With rVV10, we obtain for a two-dimensional crystal of In$_{2}$SeS (R3m) (layer count 2) (remark: doubtful) a valence band maximum below the vacuum level of 6.1 eV. With r2SCAN meta-GGA, we obtain for a two-dimensional crystal of MoS$_{2}$ a valence band maximum below the vacuum level of 6.1 eV. With r2SCAN meta-GGA, we obtain for the (100) surface plane of Na$_{2}$KAsO$_{4}$ (I-42m) (14.3 Å slab) a valence band maximum below the vacuum level of 6.5 eV. Calculations on a two-dimensional crystal of Cr$_{2}$I$_{3}$Br$_{3}$ with RPBE+U (remark: doubtful) yield a valence band maximum below the vacuum level of 6.4 eV.